DFT results

r2SCAN+rVV10+SOC run on rhombohedral Sn2Pb2MgSe5 (space group R3m) finished: computed band gap = 0.00 eV
r²SCAN run on tetragonal AuMoZr2 (space group P4/mmm), +1.5% [100]/[001] shear strain finished: density of states within about 0.2 eV of the Fermi level = 0.742 states/eV per atom, mean Fermi velocity = 4.094 10⁵ m/s, energy relative to the unstrained cell = 0.308 meV/atom, shear stress = 0.399 GPa
GAM run on monoclinic NiCaBa (space group P2_1/m), under uniaxial strain of -2% in the [100] direction finished: energy relative to the unstrained cell = 1.106 meV/atom, uniaxial stress, positive in tension = -0.416 GPa
r²SCAN run on tetragonal AlIr2ZrY (space group I-4m2), under uniaxial strain of +1.2% in the [001] direction finished: density of states within about 0.2 eV of the Fermi level = 0.689 states/eV per atom, energy relative to the unstrained cell = 1.288 meV/atom, uniaxial stress, positive in tension = 1.615 GPa
r²SCAN run on InAl4N5 (space group R-3m), -0.8% biaxial strain in the (0001) plane finished: lattice constant a = 2.918 Å, lattice constant c = 36.48 Å, density = 5.422 g/cm³, mean distance to the nearest neighbour = 2.054 Å, shortest distance from In to its first shell of neighbours = 2.246 Å, longest distance from In to its first shell of neighbours = 2.246 Å
r²SCAN run on orthorhombic CN (space group Pnnm), under biaxial strain of -1.5% in the (010) plane finished: energy relative to the unstrained cell = 9.192 meV/atom, mean in-plane stress, positive in tension = -16.33 GPa
optB88-vdW run on hexagonal SbCu (space group P6_3/mmc) finished: density of states within about 0.2 eV of the Fermi level = 0.440 states/eV per atom, mean Fermi velocity = 7.855 10⁵ m/s
BLYP run on trigonal Ba2TeH2 (space group P-3m1), P = 8 GPa finished: volume = 25.8 Å³/atom
HISS run on CsCO3 (space group R-3c) finished: bulk modulus = 12 GPa
r²SCAN run on Hg3MgSe4 (space group R3m) (remark: without LO-TO splitting) finished: highest zone-center phonon = 283 cm-1
MACE-MPA-0+D3(BJ) (machine-learned potential) run on monoclinic NbTaO2I6 (space group Cm) finished: highest zone-centre vibration of the computed cell = 324.7 cm⁻¹
PBEsol run on D022 titanium trialuminide (remark: without LO-TO splitting) finished: highest zone-center phonon = 350 cm-1